Simulation summary

According to GGA-PBE, Li2TiWO6 (Pmm2) has a lattice constant a of 3.801 Å, a lattice constant b of 7.683 Å, a lattice constant c of 4.135 Å, a density of 4.697 g/cm³ and a mean distance to the nearest neighbour of 1.841 Å.